Computed values

Pd4MnTi3 (P4/mmm, No. 123) / r²SCAN / electronic DOS in a window of about ±0.4 eV centered on the Fermi energy 0.581 states/eV per atom
nickel, neutral interstitial H (H_i), 27-site supercell / WC / electronic DOS in a window of about ±0.4 eV centered on the Fermi energy 1.477 states/eV per atom / electron spin polarization in an energy window around EF -62.82 % / total magnetic moment per cell 15.8 μB / maximum site-projected spin moment 0.647 μB
Ca2Zn3Al (P63/mmc), Au substituting for Zn, 1 in 18 / r²SCAN / electronic DOS in a window of about ±0.4 eV centered on the Fermi energy 0.370 states/eV per atom
Al5GaSrBa4 (P-6m2, No. 187) / vdW-DF-cx / electronic DOS in a window of about ±0.4 eV centered on the Fermi energy 0.646 states/eV per atom
Sc3In7 (P-1), Nb substituting for Sc (next to 10 In and 2 Sc), 1 in 9 / HSE06 / electronic DOS in a window of about ±0.4 eV centered on the Fermi energy 0.386 states/eV per atom
Al7NiRu6 (R-3, No. 148), In-on-Al substitution (In_Al) (next to 2 Ni and 6 Ru), 1/14 substitution / WC / electronic DOS in a window of about ±0.4 eV centered on the Fermi energy 0.708 states/eV per atom
L1₂-ordered AgPt3, Li-on-Pt substitution (Li_Pt), 1/24 substitution / r²SCAN / electronic DOS in a window of about ±0.4 eV centered on the Fermi energy 0.800 states/eV per atom
AuNi2Pd9 (P4/mmm, No. 123), neutral missing Au atom (V_Au), 48-site supercell / PBEsol / electronic DOS in a window of about ±0.4 eV centered on the Fermi energy 1.513 states/eV per atom / electron spin polarization in an energy window around EF -33.18 % / total magnetic moment per cell 14.02 μB / maximum site-projected spin moment 0.875 μB
Sn7Fe5 (I4mm, No. 107) / r²SCAN / electronic DOS in a window of about ±0.4 eV centered on the Fermi energy 0.517 states/eV per atom / electron spin polarization in an energy window around EF -17.57 % / maximum site-projected spin moment 2.692 μB
In3Pt2 (P-3m1, No. 164), Y-on-In substitution (Y_In) (11-fold site), 1/18 substitution / rMS-RPBEl / electronic DOS in a window of about ±0.4 eV centered on the Fermi energy 0.252 states/eV per atom
AuPtCa2 (Fm-3m, No. 225), neutral interstitial N (N_i), 32-site supercell / r²SCAN+D3(BJ)-ATM / electronic DOS in a window of about ±0.4 eV centered on the Fermi energy 0.396 states/eV per atom
AlGa3N2Sb2 (P1, No. 1), neutral missing Ga atom (V_Ga) (site 1 of 6), 32-site supercell / r²SCAN+SOC / electronic DOS in a window of about ±0.4 eV centered on the Fermi energy 0.182 states/eV per atom
Au2Ag7InSn2 (Amm2), neutral Sn vacancy (next to 6 Ag, 2 In and 4 Sn), 36-atom cell / HSEsol (remark: doubtful) / electronic DOS in a window of about ±0.4 eV centered on the Fermi energy 0.203 states/eV per atom
CuAlW5Ti (Pmm2, No. 25) / r²SCAN+SOC / electronic DOS in a window of about ±0.4 eV centered on the Fermi energy 0.830 states/eV per atom
AlZn4Au3Ca2 (C222, No. 21) / vdW-DF-cx / electronic DOS in a window of about ±0.4 eV centered on the Fermi energy 0.410 states/eV per atom
PtCoFe2 (I-4m2, No. 119), neutral missing Fe atom (V_Fe) (site 2 of 2), 36-site supercell / r²SCAN+rVV10 / electronic DOS in a window of about ±0.4 eV centered on the Fermi energy 0.704 states/eV per atom / electron spin polarization in an energy window around EF -62.38 % / total magnetic moment per cell 71.87 μB / maximum site-projected spin moment 3.170 μB